Compound & System & Method & Remark & Result \\
\hline
an adlayer of CH3 on Rh(111) & 1.01 nm² cell & optB88-vdW//rev-vdW-DF2 & a forced packing, past saturation & E_ads per adsorbate at 10.9 nm⁻² (average, negative = bound) -1.53 eV; E_ads per adsorbate at 11.9 nm⁻² (average, negative = bound) -1.34 eV \\
an adlayer of C6H6 on Si-terminated C49-TiSi2(021) (axes a < c < b) & 1.36 nm² cell & rev-vdW-DF2 & not checked against measurements & E_ads per adsorbate at 0.7 nm⁻² (average, negative = bound) -0.49 eV; E_ads per adsorbate at 1.5 nm⁻² (average, negative = bound) -0.49 eV; E_ads per adsorbate at 2.2 nm⁻² (average, negative = bound) -0.48 eV; E_ads per adsorbate at 2.9 nm⁻² (average, negative = bound) -0.49 eV \\
adlayer of vtms on Al-terminated θ-CuAl2(001) & 1.46 nm² cell, vtms: vinyltrimethylsilane, SiC5H12 & rev-vdW-DF2 & not checked against measurements; the surface itself rearranges; a forced packing, past saturation & E_ads per adsorbate at 3.4 nm⁻² (average, negative = bound) -1.06 eV; E_ads per adsorbate at 4.1 nm⁻² (average, negative = bound) -0.47 eV; E_ads per adsorbate at 5.5 nm⁻² (average, negative = bound) 1.96 eV \\
AlF on Ru(0001) & 1.02 nm² surface supercell & RPBE//rev-vdW-DF2 & not checked against measurements; lies above a mixture of thinner and denser layers in rev-vdW-DF2 & E_ads per adsorbate at 3.9 nm⁻² (average, negative = bound) -2.74 eV; E_ads per adsorbate at 5.9 nm⁻² (average, negative = bound) -2.74 eV; E_ads per adsorbate at 9.8 nm⁻² (average, negative = bound) -2.71 eV \\
an adlayer of NH3 on Mo(321) & 1.11 nm² cell & rev-vdW-DF2 & at best metastable in rev-vdW-DF2 & E_ads per adsorbate at 9.0 nm⁻² (average, negative = bound) -0.65 eV \\
layer of Zn adatoms on the (111) surface of Ir & 1.03 nm² surface supercell & rev-vdW-DF2 & not checked against measurements; lies above a mixture of thinner and denser layers in rev-vdW-DF2 & E_ads per adsorbate at 3.9 nm⁻² (average, negative = bound) -1.77 eV; E_ads per adsorbate at 5.8 nm⁻² (average, negative = bound) -1.82 eV; E_ads per adsorbate at 7.8 nm⁻² (average, negative = bound) -1.82 eV; E_ads per adsorbate at 9.7 nm⁻² (average, negative = bound) -1.86 eV; E_ads per adsorbate at 11.6 nm⁻² (average, negative = bound) -1.86 eV; E_ads per adsorbate at 13.6 nm⁻² (average, negative = bound) -1.90 eV \\